DFT results

At the LDA level, the (010) surface of Mg3Ga2Al (space group Ibam) (21.3 Å film) shows a calculated bandgap energy of 0.00 eV. At the HSE06 level, the (010) surface of PbCd2Se3 (space group C2/c) (12.3 Å film) shows a calculated bandgap energy of 1.31 eV. At the AK13 level, cubic LiSr4B3N6 (space group Im-3m) shows a calculated bandgap energy of 4.43 eV. According to r2SCAN, the (010) surface of monoclinic Cd2Hg2ZnS5 (space group Cm) (6.1 Å slab) has a calculated bandgap energy of 1.76 eV. At the PBEsol level, the (010) surface of monoclinic Ru3Co2Ni2 (space group Cm) (3.9 Å slab) shows a calculated bandgap energy of 0.00 eV. At the HSE06 level, a slab model of the (100) surface of LaRhPdSbAs (film thickness ~9 Å, plane indexed on the ordered lattice, Ir replacing the outermost Rh atoms) shows a calculated bandgap energy of 0.00 eV. At the HSE06 level, the (100) surface of tetragonal Pd7CuP2 (space group I4/mmm) (7.8 Å slab) shows a calculated bandgap energy of 0.00 eV. According to LDA, orthorhombic NbRhNi2 (space group Pmmn) has a calculated bandgap energy of 0.00 eV.